Computed values

Cu5In in Cmmm
functional: vdW-DF-C09
D(E) averaged from about 0.2 eV below to about 0.2 eV above E_F: 0.309 states/eV per atom

BaSnS3 in C2/m
functional: DFT-PBEsol
remark: doubtful
electron band mass: 0.32 m0

Pt2Ag, (11-20) slab, ~12 Å thick ({110} of the parent cubic lattice)
functional: DFT-PBEsol
unit cell dimension a: 4.777 Å
b lattice parameter: 7.019 Å
mean nearest-neighbour (NN) spacing: 2.695 Å
separation of the outermost nuclei along the surface normal: 11.30 Å

rhombohedral WSTe in R3m, no. 160
functional: rVV10
computed lowest direct band-gap energy E_dir: 1.442 eV

monoclinic Hf3WAl8 in Cm, no. 8
functional: r²SCAN+SOC
D(E) averaged from about 0.4 eV below to about 0.4 eV above E_F: 0.454 states/eV per atom

cubic MoMn2Ga in Fm-3m, no. 225, (110) surface, 4.1 Å thick layer
functional: DFT-PBEsol
remark: doubtful
total magnetic moment per atom: 0.82 μB/atom

tetragonal GdOs2Si2 in I4/mmm, no. 139, Mo_Os defect, on 1 of 10 sublattice sites
functional: DFT-PBEsol
D(E) averaged from about 0.4 eV below to about 0.4 eV above E_F: 0.634 states/eV per atom
DOS spin polarization near E_F: -7.19 %
net μ_spin per cell: 35.25 Bohr magnetons
largest single-site spin moment (m_max): 6.999 Bohr magnetons

orthorhombic In3Ga5As8 in Fmm2, no. 42, Sn_As defect (next to 4 Ga), on 1 of 16 sublattice sites
functional: PET-OMAD-S (machine-learned potential)
substitution energy E_sub: 1.22 eV

tetragonal CaLa4Y in P4/mmm, no. 123, (101) surface, 10.7 Å thick layer
functional: DFT-r2SCAN
mean nearest-neighbour (NN) spacing: 3.543 Å
extent of the slab's atomic coordinates along the surface normal: 9.361 Å
shortest nearest-neighbor distance: 3.405 Å

tetragonal ZrPt2Ag in I4/mmm, no. 139, Ga_Pt defect, on 1 of 16 sublattice sites
functional: PET-OMAD-S (machine-learned potential)
substitution energy E_sub: 1.21 eV

rhombohedral Co3PtPd in R3m, no. 160, neutral Pt_Pd defect, 35-atom host supercell
functional: r²SCAN+rVV10
D(E) averaged from about 0.4 eV below to about 0.4 eV above E_F: 0.882 states/eV per atom
DOS spin polarization near E_F: -66.97 %
net μ_spin per cell: 44.46 Bohr magnetons
largest single-site spin moment (m_max): 2.102 Bohr magnetons

trigonal AuCu5Sn6 in P-31m, no. 162
functional: DFT-PBEsol
E_form: -0.09 eV per atom